{"formula": "NiAl", "sg": "Pm-3m", "case": "Ar randomly substituted for Al, concentration 6% on the aluminum sublattice, 2.8 per 100 sites overall", "xc": "DFT (PBEsol)", "remark": "many defects may have changed form on relaxing", "shortest distance from Ar to the nearest Ar [Å]": 2.63, "shortest distance from Ar to the nearest Al [Å]": 2.60, "shortest distance from Ar to the nearest Ni [Å]": 2.27, "shortest distance from Al to the nearest Al [Å]": 2.66, "shortest distance from Al to the nearest Ni [Å]": 2.23, "shortest distance from Ni to the nearest Ni [Å]": 2.46}